Calculated properties

CuAu-ordered AlGaN2, -2% biaxial strain parallel to (001) by r2SCAN+D3(BJ) → lowest optical phonon frequency at Γ (imaginary shown as negative) 258.1 1/cm
CaMnFeP2 in I-4m2 by SevenNet-0 (machine-learned potential) → lowest optical phonon frequency at Γ (imaginary shown as negative) 158.3 1/cm
Sr2TiN2Cl2 in I4/mmm by SevenNet-0 (machine-learned potential) → lowest optical phonon frequency at Γ (imaginary shown as negative) -384.6 1/cm
WVS4, ultrathin sheet, biaxial in-plane strain ε = +1.6% by SevenNet-0 (machine-learned potential) → lowest optical phonon frequency at Γ (imaginary shown as negative) 104.8 1/cm